DFT results

With LAK on r²SCAN geometries, we obtain for an O atom (bonded to 3 Ga; 1.82 Å from the defect) at interstitial H (charge -1; as a hydroxyl; nearest metals Ga at 2.2 Å, Ga at 2.3 Å, Ga at 2.6 Å, Zn at 2.7 Å and Ga at 2.8 Å) in a-InGaZnO4 (cooling rate 270 K/ps) (remark: such values missed their lab check; a learned potential made the glass; metals trap two of the electrons, and in HSE06 such forms are almost never as stable as charge +1; includes a lasting rearrangement of the glass) an oxygen-17 quadrupolar coupling C_Q of 4.06 MHz.